DFT results

Formula  Symmetry  Case  Theory  Formation enthalpy [eV per atom]
Mn5RhIr4Pd  No. 107  -  r²SCAN  -0.4
Ag15Mg8GaSi8Se32  No. 81  -  HSEsol  -0.6
Nb12O29  C2/m  -  r²SCAN  -2.9
HfTa2B2C2  No. 187  -  r²SCAN  -0.8
TlPb2BiTe4  P4/mmm  -  r2SCAN+rVV10  -0.3
Na5WSbSe8  No. 30  -  r2SCAN+rVV10  -0.8
Sr2SnSiN4  No. 4  -  r²SCAN  -0.9
ordered YGe0.75Si0.25  No. 25  -  r²SCAN  -1.0
TbP  Fm-3m  -  r²SCAN  -1.9
Sc4ZrN4  No. 12  -  r²SCAN  -1.9
CoGa5(BO3)6  No. 150  -  r²SCAN  -2.3
SmAcO2I2  No. 51  -  r²SCAN  -3.0
WRe3ON7H4  No. 6  spin-unpolarized  r2SCAN+rVV10  -0.5
NaCa3MnMo3O16  No. 81  -  r2SCAN+rVV10  -2.5
KNb5O13  No. 69  spin-unpolarized  r²SCAN  -2.8
Cd2O(OH)F  No. 166  -  HSE06+D3  -1.3